Simulation summary

I2N2TiZr [Pmm2], -1.6% [100] uniaxial strain / PBE+D3(BJ) / E_strained − E_unstrained: 2.784 meV atom⁻¹ / tension-positive uniaxial stress: -2.409 GPa
tetragonal BaO3Ti, biaxial ε∥ = -2%, (001) plane / rigid-ion Morse (force field) (remark: doubtful) / E_strained − E_unstrained: 7.089 meV atom⁻¹ / half-trace of the in-plane stress tensor (compression negative): -4.589 GPa
As3Ga8P5 [Pm], biaxial ε∥ = +0.5%, (100) plane / GFN1-xTB (tight binding) / E_strained − E_unstrained: 0.472 meV atom⁻¹ / half-trace of the in-plane stress tensor (compression negative): 0.651 GPa
CNbTa [P-3m1], biaxial ε∥ = +1.5%, (11-20) plane / r²SCAN / E_strained − E_unstrained: 9.797 meV atom⁻¹ / half-trace of the in-plane stress tensor (compression negative): 7.305 GPa